Q: What does r²SCAN+rVV10 give for a shorted metal/ferroelectric/metal capacitor with a tetragonal BaTiO3 (001) film (space group P4mm) between a SrO-ended SrRuO3(001) bottom contact and an Ir(001) top contact (17 cation planes thick, ending in TiO2, cubic perovskite SrRuO3 and fcc Ir strained to fit the film, abrupt single-domain model, polarized away from the top interface, reached by spontaneous reversal from the opposite polarity, at the interface that the polarization points toward) (remark: not checked against measurements)?
A: The areal density of Ti(film)–O(electrode) contacts is 6.4 per nm², the shortest Ti(film)–O(electrode) distance is 1.82 angstrom, the ⟨d⟩ of Ti(film)–O(electrode) contacts is 1.82 angstrom, the areal density of O(film)–Sr(electrode) contacts is 25.4 per nm², the shortest O(film)–Sr(electrode) distance is 2.83 angstrom and the ⟨d⟩ of O(film)–Sr(electrode) contacts is 2.83 angstrom.

Task: estimate the r²SCAN+rVV10 result for a shorted capacitor of tetragonal (P4mm) PbTiO3 (001) on SrO-ended SrRuO3(001) and under SrO-ended SrMoO3(001) (17 cation planes thick, ending in TiO2, cubic perovskite SrRuO3 and cubic perovskite SrMoO3 strained to fit the film, abrupt single-domain model, polarized away from the top interface, at the interface that the polarization points away from) (remark: not checked against measurements).
Answer: areal density of Ti(film)–O(electrode) contacts 6.6 per nm², shortest Ti(film)–O(electrode) distance 2.28 angstrom, ⟨d⟩ of Ti(film)–O(electrode) contacts 2.28 angstrom, areal density of O(film)–Sr(electrode) contacts 26.6 per nm², shortest O(film)–Sr(electrode) distance 2.54 angstrom and ⟨d⟩ of O(film)–Sr(electrode) contacts 2.54 angstrom